Compound; Space group; System; Theory; Remark; Result
ScAlO3; #12; biaxially strained by -0.8% in the (001) plane; rigid-ion Morse (force field); -; "strain energy E_s 1.528 meV atom⁻¹; mean in-plane stress σ_∥ (positive = tensile) -2.817 GPa"
Ag3Cu3Sn2; #6; +2% strain along the [001] axis, no transverse cell relaxation; PET-MAD-S 1.6 (machine-learned potential); -; "strain energy E_s 2.492 meV atom⁻¹; uniaxial stress (+ tensile, − compressive) 2.348 GPa"
MgZnO2; R-3m; -0.75% biaxial strain in the (0001) plane; DFT-PBE; -; "strain energy E_s 1.444 meV atom⁻¹; mean in-plane stress σ_∥ (positive = tensile) -2.609 GPa"
VPbS2; #194; biaxially strained by -3% in the (11-20) plane; rev-vdW-DF2; -; "strain energy E_s 22.70 meV atom⁻¹; mean in-plane stress σ_∥ (positive = tensile) -5.976 GPa"
Ta2Nb2AsP3; #5; ε_[010] = -3%, uniaxial; DFT-PBEsol; -; "strain energy E_s 10.48 meV atom⁻¹; uniaxial stress (+ tensile, − compressive) -6.862 GPa"
Co3NiSi4; #146; biaxially strained by -3% in the (0001) plane; PET-OMAD-S (machine-learned potential); -; "strain energy E_s 25.87 meV atom⁻¹; mean in-plane stress σ_∥ (positive = tensile) -13.23 GPa"
YSc4InN6; Cm; +2% biaxial strain in the (100) plane; PET-OMAD-S (machine-learned potential); -; "strain energy E_s 10.17 meV atom⁻¹; mean in-plane stress σ_∥ (positive = tensile) 6.556 GPa"
CoNiCu2; #44; ε_[001] = -1.5%, uniaxial; EAM (force field); -; "strain energy E_s 1.560 meV atom⁻¹; uniaxial stress (+ tensile, − compressive) -2.920 GPa"
MgBi2TiO6; R3; -0.8% biaxial strain in the (0001) plane; DFT (LDA); -; "strain energy E_s 1.779 meV atom⁻¹; mean in-plane stress σ_∥ (positive = tensile) -2.682 GPa"
Co2SnSi; #44; biaxially strained by -3% in the (100) plane; MACE-MPA-0 (machine-learned potential); -; "strain energy E_s 24.20 meV atom⁻¹; mean in-plane stress σ_∥ (positive = tensile) -8.806 GPa"
YSi2TaO8; I-4m2; -1% uniaxial strain along [100]; DFT-PBE; -; "strain energy E_s 1.326 meV atom⁻¹; uniaxial stress (+ tensile, − compressive) -3.490 GPa"
Pt4S3Se3Te2; #6; +1.6% strain along the [010] axis, no transverse cell relaxation; PET-OMat-S (machine-learned potential); doubtful: it relaxed to a cell whose proportions differ from the given one's by over 8%; "strain energy E_s 2.382 meV atom⁻¹; uniaxial stress (+ tensile, − compressive) 1.995 GPa"
MnFe2Pd2Ni7; #99; biaxially strained by +2% in the (001) plane; PET-OMat-S (machine-learned potential); -; "strain energy E_s 5.772 meV atom⁻¹; mean in-plane stress σ_∥ (positive = tensile) 3.723 GPa"
Ba2HfO4; #139; ε_[001] = -3%, uniaxial; PET-OMat-S (machine-learned potential); -; "strain energy E_s 8.167 meV atom⁻¹; uniaxial stress (+ tensile, − compressive) -5.324 GPa"
VW4Ge3Si7; #8; biaxially strained by -2.4% in the (100) plane; PET-OMat-S (machine-learned potential); -; "strain energy E_s 24.58 meV atom⁻¹; mean in-plane stress σ_∥ (positive = tensile) -12.29 GPa"
calcite CaCO3; R-3c; +1.6% biaxial strain in the (0001) plane, other dimensions held; PET-OMat-S (machine-learned potential); -; "strain energy E_s 3.933 meV atom⁻¹; mean in-plane stress σ_∥ (positive = tensile) 2.991 GPa"